At the LAK on r2SCAN geometries level, an In atom (neighbours O at 2.15, 2.16, 2.19, 2.22, 2.27 and 2.29 Å; nearest metal Ga at 2.99 Å; 7.05 Å from the defect) at an O vacancy holding one H (charge 0; as H on metal; the missing O was bonded to 1 In and 2 Ga; nearest metals Ga at 1.9 Å, Ga at 1.9 Å, Zn at 3.0 Å, Ga at 3.1 Å and Ga at 3.2 Å) in amorphous In-Ga-Zn oxide (In:Ga:Zn = 1:2:1) (remark: not checked against measurements; a learned potential made the glass; the isotropic part lacks core polarization; this form is never the stable one in HSE06) shows an isotropic hyperfine constant A_iso of ¹¹⁵In of 151 MHz, a ¹¹⁵In hyperfine coupling tensor principal component (smallest in magnitude) of 147 MHz, an A_mid(¹¹⁵In) (hyperfine principal value of intermediate magnitude) of 148 MHz and a principal hyperfine parameter Aii of ¹¹⁵In (largest in magnitude) of 159 MHz.

At the HSE06 on r2SCAN geometries level, an In atom (neighbours O at 2.11, 2.19, 2.22, 2.23, 2.24 and 2.35 Å; nearest metal Ga at 3.00 Å; 6.24 Å from the defect) at an O vacancy holding one H (charge 0; as H on metal; the missing O was bonded to 3 In and 1 Zn; nearest metals In at 2.0 Å, In at 2.1 Å, Zn at 2.4 Å, Zn at 3.2 Å and Zn at 3.2 Å) in amorphous indium gallium zinc oxide with an atomic ratio of In:Ga:Zn = 2:1:3 (remark: not checked against measurements; a learned potential made the glass; it may ionize in a larger cell; this method's Ga and In couplings were 30 to 70% too small in two measured radicals; the isotropic part lacks core polarization; this form is never the stable one in HSE06) shows an isotropic hyperfine constant A_iso of ¹¹⁵In of 59.9 MHz, a ¹¹⁵In hyperfine coupling tensor principal component (smallest in magnitude) of 59.7 MHz, an A_mid(¹¹⁵In) (hyperfine principal value of intermediate magnitude) of 59.9 MHz and a principal hyperfine parameter Aii of ¹¹⁵In (largest in magnitude) of 60.2 MHz.

According to LAK on r2SCAN geometries, an In atom (neighbours O at 2.03, 2.17, 2.25 and 2.33 Å; nearest metal In at 2.99 Å; 2.25 Å from the defect) with the most spin in its sphere at an O vacancy holding one H (charge 0; as H on metal; the missing O was bonded to 2 In and 2 Zn; nearest metals In at 1.8 Å, In at 2.2 Å, Zn at 2.3 Å, Zn at 2.5 Å and Ga at 4.0 Å) in amorphous InGaZnO4 of low density (5.24 g/cm³) (remark: not checked against measurements; a learned potential made the glass; the isotropic part lacks core polarization; this form is never the stable one in HSE06) has an isotropic hyperfine constant A_iso of ¹¹⁵In of 4101 MHz, a ¹¹⁵In hyperfine coupling tensor principal component (smallest in magnitude) of 4020 MHz, an A_mid(¹¹⁵In) (hyperfine principal value of intermediate magnitude) of 4029 MHz and a principal hyperfine parameter Aii of ¹¹⁵In (largest in magnitude) of 4255 MHz.

According to HSE06 on r2SCAN geometries, an In atom (neighbours O at 2.10, 2.11, 2.19, 2.21, 2.22 and 2.33 Å; nearest metal In at 3.00 Å; 3.0 Å from the defect) at interstitial H (charge 0; as H on metal; nearest metals Zn at 1.7 Å, Zn at 2.0 Å, In at 2.9 Å, In at 3.0 Å and In at 3.2 Å) in amorphous In-Ga-Zn oxide (In:Ga:Zn = 3:1:1) (remark: a learned potential made the glass; the structure isn't a minimum in HSE06; this method's Ga and In couplings were 30 to 70% too small in two measured radicals; the isotropic part lacks core polarization; this form is never the stable one in HSE06) has an isotropic hyperfine constant A_iso of ¹¹⁵In of -52.6 MHz, a ¹¹⁵In hyperfine coupling tensor principal component (smallest in magnitude) of -51.7 MHz, an A_mid(¹¹⁵In) (hyperfine principal value of intermediate magnitude) of -52.3 MHz and a principal hyperfine parameter Aii of ¹¹⁵In (largest in magnitude) of -53.6 MHz.

At the LAK on r2SCAN geometries level, an In atom (neighbours O at 2.12, 2.12, 2.14, 2.18 and 2.53 Å; H at 2.23 Å; nearest metal In at 3.37 Å; 2.23 Å from the defect) at interstitial H (charge 0; as H on metal; nearest metals Zn at 1.7 Å, In at 2.2 Å, In at 2.8 Å, In at 3.0 Å and Ga at 3.2 Å) in amorphous indium gallium zinc oxide with an atomic ratio of In:Ga:Zn = 10:1:1 (remark: a learned potential made the glass; the structure isn't a minimum in HSE06; the isotropic part lacks core polarization; this form is never the stable one in HSE06) shows an isotropic hyperfine constant A_iso of ¹¹⁵In of -94.0 MHz, a ¹¹⁵In hyperfine coupling tensor principal component (smallest in magnitude) of -81.0 MHz, an A_mid(¹¹⁵In) (hyperfine principal value of intermediate magnitude) of -99.0 MHz and a principal hyperfine parameter Aii of ¹¹⁵In (largest in magnitude) of -103 MHz.

According to LAK on r2SCAN geometries, an In atom (neighbours O at 2.04, 2.12, 2.17, 2.21 and 2.25 Å; nearest metal In at 3.13 Å; 3.01 Å from the defect) at an O vacancy holding one H (charge 0; as H on metal; the missing O was bonded to 3 In and 1 Ga; nearest metals In at 2.2 Å, Ga at 2.5 Å, In at 2.7 Å, In at 2.9 Å and Zn at 3.4 Å) in amorphous indium gallium zinc oxide with an atomic ratio of In:Ga:Zn = 5:1:6 (remark: not checked against measurements; a learned potential made the glass; it may ionize in a larger cell; the isotropic part lacks core polarization; this form is never the stable one in HSE06) has an isotropic hyperfine constant A_iso of ¹¹⁵In of 81.0 MHz, a ¹¹⁵In hyperfine coupling tensor principal component (smallest in magnitude) of 78.0 MHz, an A_mid(¹¹⁵In) (hyperfine principal value of intermediate magnitude) of 78.0 MHz and a principal hyperfine parameter Aii of ¹¹⁵In (largest in magnitude) of 88.0 MHz.

According to LAK on r2SCAN geometries, an In atom (neighbours O at 2.05, 2.05, 2.10, 2.17 and 2.35 Å; nearest metal In at 3.29 Å; 4.83 Å from the defect) at an O vacancy (charge +1; the missing O was bonded to 3 In and 1 Ga; nearest metals In at 1.9 Å, Ga at 2.2 Å, In at 2.7 Å, In at 3.4 Å and In at 3.6 Å) in amorphous In-Ga-Zn oxide (In:Ga:Zn = 2:1:1) (remark: not checked against measurements; a learned potential made the glass; the isotropic part lacks core polarization; this form is never the stable one in HSE06) has an isotropic hyperfine constant A_iso of ¹¹⁵In of 127 MHz, a ¹¹⁵In hyperfine coupling tensor principal component (smallest in magnitude) of 123 MHz, an A_mid(¹¹⁵In) (hyperfine principal value of intermediate magnitude) of 123 MHz and a principal hyperfine parameter Aii of ¹¹⁵In (largest in magnitude) of 137 MHz.

At the LAK on r2SCAN geometries level, an In atom (neighbours O at 2.07, 2.08, 2.12, 2.14 and 2.39 Å; nearest metal Ga at 3.14 Å; 5.3 Å from the defect) at an O vacancy (charge +1; the missing O was bonded to 1 In and 2 Ga; nearest metals Ga at 1.7 Å, In at 1.9 Å, Ga at 2.3 Å, In at 2.7 Å and Ga at 3.5 Å) in amorphous indium-gallium oxide (1:2 In:Ga) (remark: not checked against measurements; a learned potential made the glass; the isotropic part lacks core polarization; this form is never the stable one in HSE06) shows an isotropic hyperfine constant A_iso of ¹¹⁵In of 50.5 MHz, a ¹¹⁵In hyperfine coupling tensor principal component (smallest in magnitude) of 49.3 MHz, an A_mid(¹¹⁵In) (hyperfine principal value of intermediate magnitude) of 49.6 MHz and a principal hyperfine parameter Aii of ¹¹⁵In (largest in magnitude) of 52.7 MHz.

According to r²SCAN, an In atom (neighbours O at 2.09, 2.10, 2.11, 2.16 and 2.22 Å; nearest metal Zn at 2.98 Å; 4.83 Å from the defect) at an O vacancy (charge +1; the missing O was bonded to 1 Ga and 2 Zn; nearest metals Ga at 1.8 Å, Zn at 2.0 Å, Zn at 2.3 Å, Zn at 3.1 Å and Zn at 3.1 Å) in amorphous indium gallium zinc oxide with an atomic ratio of In:Ga:Zn = 1:1:4 (remark: not checked against measurements; a learned potential made the glass; this method's Ga and In couplings were 30 to 70% too small in two measured radicals; the isotropic part lacks core polarization; this form is never the stable one in HSE06) has an isotropic hyperfine constant A_iso of ¹¹⁵In of 110 MHz, a ¹¹⁵In hyperfine coupling tensor principal component (smallest in magnitude) of 107 MHz, an A_mid(¹¹⁵In) (hyperfine principal value of intermediate magnitude) of 107 MHz and a principal hyperfine parameter Aii of ¹¹⁵In (largest in magnitude) of 115 MHz.

At the r²SCAN level, an In atom (neighbours O at 2.14, 2.18, 2.19, 2.22, 2.24 and 2.38 Å; nearest metal Zn at 3.00 Å; 4.98 Å from the defect) at an O vacancy (charge +1; the missing O was bonded to 2 In and 1 Ga; nearest metals In at 1.5 Å, Ga at 2.6 Å, In at 2.7 Å, Zn at 3.2 Å and In at 4.7 Å) in amorphous In-Ga-Zn oxide (In:Ga:Zn = 4:1:1) (remark: not checked against measurements; a learned potential made the glass; this method's Ga and In couplings were 30 to 70% too small in two measured radicals; the isotropic part lacks core polarization; this form is never the stable one in HSE06) shows an isotropic hyperfine constant A_iso of ¹¹⁵In of 62.4 MHz, a ¹¹⁵In hyperfine coupling tensor principal component (smallest in magnitude) of 59.9 MHz, an A_mid(¹¹⁵In) (hyperfine principal value of intermediate magnitude) of 60.3 MHz and a principal hyperfine parameter Aii of ¹¹⁵In (largest in magnitude) of 67.2 MHz.

At the HSE06 on r2SCAN geometries level, an In atom (neighbours O at 2.08, 2.10, 2.27 and 2.46 Å; H at 2.19 Å; nearest metal Ga at 2.67 Å; 1.89 Å from the defect) at an O vacancy holding one H (charge 0; as H on metal; the missing O was bonded to 1 In and 2 Ga; nearest metals In at 1.9 Å, Ga at 2.0 Å, Ga at 2.3 Å, Ga at 3.2 Å and Ga at 3.6 Å) in amorphous indium-gallium oxide (1:5 In:Ga) (remark: not checked against measurements; a learned potential made the glass; this method's Ga and In couplings were 30 to 70% too small in two measured radicals; the isotropic part lacks core polarization; this form is never the stable one in HSE06) shows an isotropic hyperfine constant A_iso of ¹¹⁵In of 2628 MHz, a ¹¹⁵In hyperfine coupling tensor principal component (smallest in magnitude) of 2547 MHz, an A_mid(¹¹⁵In) (hyperfine principal value of intermediate magnitude) of 2550 MHz and a principal hyperfine parameter Aii of ¹¹⁵In (largest in magnitude) of 2786 MHz.

According to r²SCAN, an In atom (neighbours O at 2.07, 2.15, 2.16, 2.20 and 2.23 Å; nearest metal Zn at 3.23 Å; 4.2 Å from the defect) at interstitial H (charge 0; as H on metal; nearest metals Zn at 1.7 Å, In at 1.9 Å, In at 2.8 Å, Zn at 2.9 Å and Zn at 3.0 Å) in amorphous indium gallium zinc oxide with an atomic ratio of In:Ga:Zn = 3:1:2 (remark: a learned potential made the glass; the structure isn't a minimum in HSE06; this method's Ga and In couplings were 30 to 70% too small in two measured radicals; the isotropic part lacks core polarization; this form is never the stable one in HSE06) has an isotropic hyperfine constant A_iso of ¹¹⁵In of -103 MHz, a ¹¹⁵In hyperfine coupling tensor principal component (smallest in magnitude) of -100 MHz, an A_mid(¹¹⁵In) (hyperfine principal value of intermediate magnitude) of -103 MHz and a principal hyperfine parameter Aii of ¹¹⁵In (largest in magnitude) of -106 MHz.

At the LAK on r2SCAN geometries level, an In atom (neighbours O at 2.08, 2.14, 2.16 and 2.39 Å; nearest metal Zn at 3.24 Å; 2.04 Å from the defect) with the most spin in its sphere at an O vacancy (charge +1; the missing O was bonded to 1 In, 1 Ga and 1 Zn; nearest metals In at 2.0 Å, Ga at 2.1 Å, Zn at 2.2 Å, Ga at 3.3 Å and Ga at 3.7 Å) in amorphous indium gallium zinc oxide with an atomic ratio of In:Ga:Zn = 1:4:1 (remark: not checked against measurements; a learned potential made the glass; the isotropic part lacks core polarization; this form is never the stable one in HSE06) shows an isotropic hyperfine constant A_iso of ¹¹⁵In of 4187 MHz, a ¹¹⁵In hyperfine coupling tensor principal component (smallest in magnitude) of 4102 MHz, an A_mid(¹¹⁵In) (hyperfine principal value of intermediate magnitude) of 4106 MHz and a principal hyperfine parameter Aii of ¹¹⁵In (largest in magnitude) of 4353 MHz.

At the r²SCAN level, an In atom (neighbours O at 2.06, 2.12, 2.14 and 2.38 Å; nearest metal Zn at 2.93 Å; 1.84 Å from the defect) with the most spin in its sphere at an O vacancy (charge +1; the missing O was bonded to 3 In; nearest metals In at 1.8 Å, In at 2.3 Å, In at 3.4 Å, In at 3.6 Å and In at 3.7 Å) in amorphous indium-zinc oxide (2:1 In:Zn) (remark: not checked against measurements; a learned potential made the glass; it may ionize in a larger cell; this method's Ga and In couplings were 30 to 70% too small in two measured radicals; the isotropic part lacks core polarization; this form is never the stable one in HSE06) shows an isotropic hyperfine constant A_iso of ¹¹⁵In of 3512 MHz, a ¹¹⁵In hyperfine coupling tensor principal component (smallest in magnitude) of 3437 MHz, an A_mid(¹¹⁵In) (hyperfine principal value of intermediate magnitude) of 3441 MHz and a principal hyperfine parameter Aii of ¹¹⁵In (largest in magnitude) of 3657 MHz.

According to r²SCAN, an In atom (neighbours O at 2.06, 2.09, 2.12, 2.17 and 2.29 Å; nearest metal In at 3.00 Å; 2.29 Å from the defect) at an O vacancy (charge +1; the missing O was bonded to 2 In and 2 Zn; nearest metals In at 2.3 Å, In at 2.3 Å, Zn at 2.7 Å, Zn at 3.1 Å and In at 3.7 Å) in amorphous indium gallium zinc oxide with an atomic ratio of In:Ga:Zn = 2:1:2 (remark: not checked against measurements; a learned potential made the glass; it may ionize in a larger cell; this method's Ga and In couplings were 30 to 70% too small in two measured radicals; the isotropic part lacks core polarization; this form is never the stable one in HSE06) has an isotropic hyperfine constant A_iso of ¹¹⁵In of 253 MHz, a ¹¹⁵In hyperfine coupling tensor principal component (smallest in magnitude) of 248 MHz, an A_mid(¹¹⁵In) (hyperfine principal value of intermediate magnitude) of 249 MHz and a principal hyperfine parameter Aii of ¹¹⁵In (largest in magnitude) of 262 MHz.

According to HSE06 on r2SCAN geometries, an In atom (neighbours O at 2.08, 2.10, 2.19, 2.23, 2.25 and 2.30 Å; nearest metal Ga at 3.02 Å; 5.0 Å from the defect) at an O vacancy (charge +1; the missing O was bonded to 1 Ga and 2 Zn; nearest metals Zn at 1.7 Å, Ga at 1.7 Å, Zn at 2.3 Å, Zn at 2.6 Å and Ga at 3.3 Å) in amorphous indium gallium zinc oxide with an atomic ratio of In:Ga:Zn = 1:3:6 (remark: not checked against measurements; a learned potential made the glass; this method's Ga and In couplings were 30 to 70% too small in two measured radicals; the isotropic part lacks core polarization; this form is never the stable one in HSE06) has an isotropic hyperfine constant A_iso of ¹¹⁵In of 25.0 MHz, a ¹¹⁵In hyperfine coupling tensor principal component (smallest in magnitude) of 23.6 MHz, an A_mid(¹¹⁵In) (hyperfine principal value of intermediate magnitude) of 23.9 MHz and a principal hyperfine parameter Aii of ¹¹⁵In (largest in magnitude) of 27.4 MHz.